Calculated properties

We ran HSE06 on In2GaAlP3Sb (Cm) and found that its cell parameter a is 8.290 angstrom, its lattice constant b is 8.218 angstrom, its unit-cell edge length c is 5.872 angstrom, its ρ_calc is 4.492 g cm⁻³, its mean NN distance is 2.474 angstrom and its β angle of the conventional unit cell is 90.06 degrees.
When hcp cobalt metal is calculated with PBEsol, the cell parameter a is 2.458 angstrom, the unit-cell edge length c is 3.967 angstrom, the ρ_calc is 9.431 g cm⁻³, the mean NN distance is 2.439 angstrom, the shortest Co–neighbor distance in the first coordination shell is 2.439 angstrom and the maximum distance from Co to its first-shell neighbors is 2.458 angstrom. As measured, it has a = 2.51 Å (hcp, 298 K) and a density of 8.9 g/cm³ (α, hcp, 293 K).
When Al3PAs2 (P3m1) (+2% uniaxial strain along [1-100]) is calculated with r²SCAN, the cell parameter a is 4.019 angstrom, the unit-cell edge length c is 9.679 angstrom, the ρ_calc is 3.253 g cm⁻³, the mean NN distance is 2.416 angstrom, the shortest As–neighbor distance in the first coordination shell is 2.446 angstrom and the maximum distance from As to its first-shell neighbors is 2.460 angstrom.
We ran r²SCAN on gallium orthoniobate (F-43m) and found that its cell parameter a is 8.431 angstrom, its ρ_calc is 2.512 g cm⁻³ and its mean NN distance is 1.820 angstrom.